DFT results

orthorhombic SrLaAuSe₂S [Cmcm] by r²SCAN+rVV10 => a-axis hole mass m_h,a 0.54 m_0, effective mass of holes in the b direction 1.1 m_0, effective mass of holes in the c direction 1.4 m_0
hexagonal SrCaS₂ [P6₃/mmc] by r²SCAN+rVV10 => m_h* (ab plane) 2.3 m_0, effective mass of holes in the c direction 0.27 m_0
orthorhombic Cs₂MnSiO₄ [Cmc2₁] by r²SCAN+U => a-axis hole mass m_h,a 0.94 m_0
rhombohedral ScTiO₃ [R3̄] by r²SCAN+U => m_h* (ab plane) 9.6 m_0
KAgThCl6 [P-31c] by r²SCAN+rVV10 => m_h* (ab plane) 33 m_0
triclinic Li₂SnSe₃·7H₂O [P1̄] by r²SCAN+rVV10 => m_h* (18° from b*) 1.7 m_0, hole eff. mass (16° from a) 5.9 m_0
trigonal Cs₂LiIrH₆ [P3̄m1] by r2SCAN => m_h* (ab plane) 16 m_0, effective mass of holes in the c direction 27 m_0
orthorhombic Rb₂CoAuO₄ [Amm2] by r²SCAN+U => a-axis hole mass m_h,a 8.4 m_0, effective mass of holes in the b direction 44 m_0